Calculated properties

TMS-functionalized α-cristobalite SiO2(101) with 2.4 O-TMS and 2.4 OH per nm², C atom (in a molecule with no bond to the surface; bonded to H and 2 C; one of 5 alike) of intact adsorbed aniline, at a coverage of 0.61/nm² | HSE06 ΔSCF on r2SCAN+rVV10 geometries (remark: not checked against measurements; one of several forms of this termination) | core-level C 1s binding-energy shift (relative to C bonded to H and 2 C in gaseous aniline, 1.39 and 1.40 Å from its heavy neighbours): -0.75 eV
Bi/1H-WSe2 free-standing monolayer with a four-Se vacancy cluster made of two adjacent empty columns (one Bi atom) | RPBE on r2SCAN+rVV10 geometries (remark: the same calculation in r2SCAN+rVV10 missed its lab check) | binding energy (at its deepest site, against the free atom, positive if bound): 1.91 eV | energy relative to the free atom (at the transition state for passing through): 0.79 eV | energy relative to an adatom on the pristine sheet (at its deepest site): -1.97 eV | energy relative to an adatom on the pristine sheet (at the transition state for passing through): 0.73 eV
electron-induced dipolar dissociation of gaseous C2F5CH2OH into H⁻ and rearranged CF3CF2CH2O⁺, parent molecule: 2,2,3,3,3-pentafluoro-1-propanol | PBE0-D3(BJ)//ωB97X-D3(BJ) (remark: not checked against measurements) | thermochemical threshold energy at 0 K: 11.65 eV
amorphous InGaZnO4 of low density (4.75 g/cm³), O atom (bonded to 2 Ga and 1 Zn; 3.02 Å from the defect) at an O vacancy holding two H (charge +2; as one H on metal and a hydroxyl; the missing O was bonded to 1 In and 3 Zn; nearest metals Zn at 1.9 Å, In at 1.9 Å, Zn at 2.0 Å, Zn at 3.1 Å and Zn at 3.2 Å) | LAK on r2SCAN geometries (remark: such values missed their lab check; a learned potential made the glass) | quadrupole coupling C_Q of ¹⁷O: 4.96 MHz
an isolated pair of neutral In and Sb atoms, lowest electronic state found, head-on collision, by centre-of-mass energy | scalar-relativistic LDA (remark: not checked against measurements) | distance of closest approach (at 1 eV): 2.019 Å | distance of closest approach (at 3 eV): 1.915 Å | distance of closest approach (at 10 eV): 1.725 Å | distance of closest approach (at 30 eV): 1.497 Å | distance of closest approach (at 100 eV): 1.227 Å | distance of closest approach (at 300 eV): 0.987 Å
appearance of Br⁺ from gaseous FeOBr2 under electron impact (co-products: FeOBr + 2 e⁻) | PBE0-D3(BJ)//ωB97X-D3(BJ) (remark: not checked against measurements; the double hybrid and the other functionals disagree) | thermochemical threshold energy at 0 K: 13.54 eV
trigonally bonded (sp²) a-BN, one N2 molecule, at one cell's bottleneck, in a ring of 9 B and 9 N atoms, centred 2.13 Å from the nearest atom of the undisturbed glass, closest contact N to N 2.48 Å, at the transition state | r2SCAN+rVV10 (remark: the glass is a bond-switching model; for the intact gas, which may also react with the glass) | Bader charge of the molecule: -0.05 e | bond length in the molecule: 1.111 Å | largest displacement of an atom of the glass: 0.37 Å | strain energy of the glass: 0.53 eV
amorphous In-Ga-Zn-O (In:Ga:Zn = 1:4:1), O atom (bonded to 3 Ga at 1.85 to 1.97 Å), defect-free quenched configuration #2 | HSE06 on r2SCAN geometries (remark: such values missed their lab check; a learned potential made the glass) | quadrupole coupling C_Q of ¹⁷O: 5.73 MHz
amorphous Al2O3 surface bearing 7.2 OH groups per nm², reaction O-H* + PH2(tBu) → O-PH(tBu)* + H2 (PH2(tBu) = (tert-butyl)phosphine), A = 1.11 nm², P = 10 Pa | transition-state theory on ωB97M-V//r2SCAN+rVV10 (remark: r2SCAN+rVV10 missed its lab check on sticking probabilities; a lower path may exist; one patch of a glass that a learned potential made; the slab has a lower form; with estimated vibrations) | Arrhenius activation energy of the reaction from the adsorbed state (250 °C): 2.56 eV | log10 of the rate constant of the reaction from the adsorbed state in s⁻¹ (250 °C): -13.0 | log10 of the reverse rate constant in s⁻¹ (250 °C): -8.9 | log10 of the reaction probability per collision (250 °C): -22.2
a free-standing (-101) film of 8 cation layers cut from monoclinic (P21/c) ZrO2, at +1.5% biaxial strain, bare | one-shot HSE06 on r2SCAN+rVV10 orbitals and geometries (remark: not checked against measurements; the k-mesh can miss a band edge) | electron affinity (from the bulk band edge, mean of both faces): 1.95 eV
β-phase Si3N4 (0001) surface with areal densities of 6.0 NH2/nm² and 6.0 NH/nm², band of the scissor of NH2 bonded to two Si (one mode per cell) at the reacting site before the step N-MoF5* + NH3 → N-MoF4(NH2)* + HF (earlier: MoF6 binds at N-H and loses F as HF; one surface proton had also moved), slab model with a cell area of 1.5 nm² | DFT-PBEsol (remark: not checked against measurements) | infrared intensity (per cell, field normal to the surface): 11 km/mol
the reaction Zn(Me-amd)* → Zn* + Me-amd* on Cu(111), Me-amd: N,N'-dimethylacetamidinate | r2SCAN+rVV10//rev-vdW-DF2 (remark: this method puts whole depositions too far uphill) | reaction energy (each species adsorbed separately): 0.05 eV